[r2SCAN] theta-Al2O3 (space group C2/m), Hf on Al's site next to interstitial H, charge 0, Cs symmetry: mean distance from H to 2 Al neighbours (for the defect's H, 100-site cell, one k-point) = 1.777 Å, net spin moment = 0 μB